[rev-vdW-DF2] α-cristobalite SiO2(101) surface with 4.9 single silanol groups per nm², band of the O-H stretch of OH bonded to Hf (the 2nd highest in wavenumber of 3 such; one mode per cell) at the reacting site after the step O-Hf(NEtMe)(OH)2* + H2O → O-Hf(OH)3* + HNEtMe (earlier: Hf(NEtMe)4 binds at O-H and loses NEtMe as HNEtMe, then H2O replaces the grafted group's NEtMe with OH, releasing HNEtMe (twice)), in-plane cell area of 1.6 nm² (remark: such values missed their lab check in r2SCAN+rVV10; the product may have lower forms): harmonic vibrational frequency = 3727 1/cm
[r²SCAN] Ta2N (P-31m), interstitial S, another low site, S next to 6 Ta and 1 N, host N displaced off the lattice sites, 2.07 Å from the nearest ideal Ta site: S LVM energy (lowest of 3 modes, fixed host) = 56 meV, S LVM energy (middle of 3 modes, fixed host) = 56 meV, highest S vibrational frequency ħω in the rigid-lattice approximation = 58 meV
[LC-ωPBE-D3(BJ)/SMD//B3LYP-D4] the aqueous cleavage of the B-O bond of B(OH)2-OSi(OH)3 (a cluster model of borosilicate glass) by HF, 2 further explicit waters, etchant at 1 mol/L, associative path (remark: this method missed its lab check; in ωB97M-V/SMD it lies below a neighboring minimum, so is no barrier from that side): G(TS2) − G(separated reactants) for H transfer at 25 °C = 33.6 kJ/mol
[RPBE//rev-vdW-DF2] the reaction HCOOH* → HCOO* + H* on Ir(211) precovered with 1.6 acac per nm², 1.82 nm² cell, acac: acetylacetonate (remark: not checked against measurements; the layer rearranges into a lower form than its reference; the layer has a lower arrangement that the search missed; the search may have missed a lower arrangement of the layer): reaction energy relative to isolated adsorbed species, without coadsorbate interactions = -1.21 eV
[LAK on r2SCAN geometries] amorphous oxide of In and Ga in the atomic ratio 1:5, O atom (bonded to 3 Ga; 2.75 Å from the defect) at interstitial H (charge -1; as H on metal; nearest metals Ga at 1.5 Å, Ga at 2.2 Å, Ga at 2.6 Å, Ga at 3.2 Å and Ga at 3.3 Å) (remark: such values missed their lab check; a learned potential made the glass; usually not the lowest form at this charge): nuclear quadrupole coupling constant C_Q of ¹⁷O = 2.79 MHz
[r²SCAN] aluminium nitride (AlN), Ca-Si pair (Ca(Al)–Si(Al)), charge 0, C1 symmetry, local vibrational mode: the only one, mainly a stretch of N-Si (remark: may lie within the host's longitudinal optical band): change in harmonic wavenumber when the defect's silicon-28 atom is replaced by silicon-30 = -5.3 1/cm
[ωB97X-D3(BJ)] the reactant complex of the gas-phase ligand exchange Co(Me-amd)2 + Zn(C2H5)2 → Co(Me-amd)(C2H5) + Zn(Me-amd)(C2H5), quartet; Me-amd: N,N'-dimethylacetamidinate: zinc–nitrogen distance for the bond that the reaction forms = 2.39 Å, MBO(Zn–N) for the bond formed during the reaction = 0.10
[r²SCAN] a-In–Ga–Zn–O with cation ratio In:Ga:Zn = 1:2:1, O atom (bonded to 2 In and 2 Ga; 3.10 Å from the defect) at interstitial H (charge +1; as a hydroxyl; nearest metals Ga at 2.3 Å, In at 2.6 Å, Ga at 2.8 Å, Ga at 2.8 Å and Ga at 2.9 Å) (remark: such values missed their lab check; a learned potential made the glass; the sign means little, as η is near 1): nuclear quadrupole coupling constant C_Q of ¹⁷O = -3.43 MHz, electric field gradient asymmetry parameter = 0.90
[r²SCAN] a-In–Ga–Zn–O with cation ratio In:Ga:Zn = 3:2:1, O atom (bonded to 3 In; 2.91 Å from the defect) at an O vacancy holding one H (charge -1; as H on metal; the missing O was bonded to 2 In, 1 Ga and 1 Zn; nearest metals Ga at 1.9 Å, Zn at 2.1 Å, In at 2.2 Å, In at 2.4 Å and In at 3.6 Å) (remark: such values missed their lab check; a learned potential made the glass; it may ionize in a larger cell; metals trap two of the electrons, and in HSE06 such forms are almost never as stable as charge +1): nuclear quadrupole coupling constant C_Q of ¹⁷O = 5.39 MHz, electric field gradient asymmetry parameter = 0.56
[optB88-vdW//rev-vdW-DF2] HF adsorbed on Al-terminated Ni2Al3(10-11) (remark: the same calculation in rev-vdW-DF2 missed its lab check): E_ad (negative = bound) = -0.37 eV
[PBE0-D3(BJ)//ωB97X-D3(BJ)] gas-phase dissociative electron attachment e⁻ + W(CO)5(thf) → W(CO)4(thf)⁻ + CO, thf: tetrahydrofuran (remark: not checked against measurements): reaction threshold energy from thermochemistry at 0 K = 0.61 eV
[r2SCAN+rVV10//rev-vdW-DF2] H2* on Al-terminated θ-CuAl2(001) with 7.5 I* per nm² already present, in-plane cell area 1.46 nm² (remark: the same calculation in rev-vdW-DF2 missed its lab check on clean surfaces; the surface itself rearranges; may include a further rebuilding of the surface): E_ad (negative = bound) = -0.05 eV, coverage-induced change in adsorption energy from the clean surface (positive if weaker) = 0.00 eV